Relaxed structures from a DFT study of the gas-phase oxidative addition Pt(CH3)2(cod) + Cl2 → Pt(CH3)2(cod)Cl2; cod: 1,5-cyclooctadiene

They can include metastable forms and fragments. Learned potentials proposed many of the starting structures.

A free molecule (10 C, 2 Cl, 18 H and 1 Pt atoms, singlet), relaxed in ωB97X-D3(BJ):
31
pbc="F F F"
Pt -0.77 0.563 0.755
C -0.55 2.332 -0.351
H 0.503 2.627 -0.433
H -0.989 2.256 -1.354
H -1.085 3.102 0.214
C -2.769 0.895 0.497
H -3.124 1.429 1.386
H -3.264 -0.082 0.431
H -2.949 1.492 -0.407
C -0.734 -1.318 -0.44
H -1.755 -1.684 -0.316
C -0.546 -0.241 -1.299
H -1.432 0.125 -1.827
C 0.778 0.152 -1.918
H 0.959 -0.52 -2.776
H 0.668 1.157 -2.345
C 1.998 0.122 -0.973
H 2.756 0.817 -1.367
H 2.466 -0.873 -0.996
C 1.717 0.482 0.474
H 1.918 1.504 0.806
C 1.416 -0.443 1.424
H 1.378 -0.12 2.469
C 1.259 -1.922 1.162
H 0.838 -2.374 2.065
H 2.263 -2.36 1.015
C 0.365 -2.295 -0.043
H 0.983 -2.466 -0.94
H -0.12 -3.254 0.184
Cl -0.686 2.017 2.543
Cl -1.492 -1.12 2.361

A free molecule (10 C, 2 Cl, 18 H and 1 Pt atoms, singlet), relaxed in ωB97X-D3(BJ):
31
pbc="F F F"
Pt -0.816 0.714 0.559
C -0.808 2.02 2.115
H -1.246 1.529 2.991
H 0.245 2.281 2.299
H -1.363 2.926 1.844
C -2.793 1.131 0.347
H -3.28 1.132 1.329
H -3.218 0.325 -0.27
H -2.898 2.101 -0.153
C -0.644 -1.454 -0.864
H -1.657 -1.776 -0.607
C -0.502 -0.414 -1.724
H -1.409 0.037 -2.141
C 0.801 0.094 -2.293
H 1.066 -0.534 -3.163
H 0.619 1.103 -2.681
C 2.011 0.135 -1.33
H 2.727 0.868 -1.73
H 2.533 -0.833 -1.342
C 1.737 0.498 0.117
H 1.937 1.531 0.414
C 1.434 -0.4 1.088
H 1.43 -0.054 2.127
C 1.248 -1.886 0.892
H 0.717 -2.269 1.771
H 2.246 -2.362 0.896
C 0.496 -2.331 -0.385
H 1.206 -2.446 -1.217
H 0.09 -3.335 -0.194
Cl -0.373 2.593 -0.747
Cl -1.536 -0.924 2.052
